{"compound": "an N vacancy near the interface of Si3N4 on the polar faces of GaN", "system": "1.4 Å into the GaN from interface 1, the Ga face, (0001), of GaN against Si3N4", "method": "r2SCAN", "remark": "one site in one model; one charge is only metastable; the defect moves or rebonds away from this site; the same calculation in HSE06 missed its lab check", "thermodynamic charge transition level ε(-1/-3) referenced to the GaN valence band maximum [eV]": 3.28}